Computed values

Zr4CoNi3 (Pmm2), Zr-site W (W_{Zr}) (next to 4 Co and 3 Ni), 1 out of 16 | r2SCAN+SOC (remark: doubtful: it includes the strain energy of another functional's geometry) | energy of substitution 1.21 eV
GeSe2 (I-42d), Te substituting for Se, 1 in 32 | DFT-PBEsol | energy of substitution 0.46 eV
MoP2 (Cmc2_1), Mo-site Ru (Ru_{Mo}), 1 out of 12 | TM (remark: doubtful: it includes the strain energy of another functional's geometry) | energy of substitution 0.82 eV
WPO5 (C2/c), O-site N (N_{O}) (site 3 of 3), 1 out of 20 | DFT-PBEsol | energy of substitution 2.39 eV
W2MoS4Se2 (P-6m2), Mo-site Cr (Cr_{Mo}), 1 out of 4 | BEEF-vdW (remark: doubtful: it includes the strain energy of another functional's geometry) | energy of substitution 0.67 eV
HfZrCTe (P6_3mc), Te-site P (P_{Te}), 1 out of 8 | r2SCAN+D3(BJ) | energy of substitution -0.62 eV
Ba2Pd4AuSn3 (C222), Sn-site Sb (Sb_{Sn}) (5-fold site), 1 out of 9 | DFT-PBEsol | energy of substitution -0.34 eV
MgCdHgTe3 (Cm), Hg-site Cu (Cu_{Hg}), 1 out of 6 | DFT-r2SCAN | energy of substitution 0.82 eV
Pt3TeS4Se, S-site I (I_{S}) (site 1 of 2) in a sheet, 1 out of 16 | r2SCAN+SOC (remark: doubtful: it includes the strain energy of another functional's geometry) | energy of substitution 0.86 eV
Sc5Sn3 (P6_3/mcm), Sn-site Bi (Bi_{Sn}), 1 out of 12 | DFT-PBEsol | energy of substitution 0.11 eV
In4Al3Sb7 (Imm2), In-site Pb (Pb_{In}) (site 2 of 2), 1 out of 8 | DFT-r2SCAN | energy of substitution 1.11 eV
chalcopyrite ZnSiP2 (I-42d), P-site Br (Br_{P}), 1 out of 16 | SG4 | energy of substitution 1.83 eV
CaPtIn5 (P4/mmm), In-site Cd (Cd_{In}) (11-fold site), 1 out of 20 | DFT-r2SCAN | energy of substitution 0.12 eV
r-TiAl2, Ti-site Ag (Ag_{Ti}), 1 out of 8 | r2SCAN+SOC (remark: doubtful: it includes the strain energy of another functional's geometry) | energy of substitution 1.85 eV
Al2O3 (Pbcn), V substituting for Al, 1 in 16 | DFT-PBEsol | energy of substitution 2.51 eV
Sn5Ge3Si4 (P3m1), Ge-site As (As_{Ge}) (next to 3 Ge and 1 Sn), 1 out of 9 | GAM (remark: doubtful) | energy of substitution 0.30 eV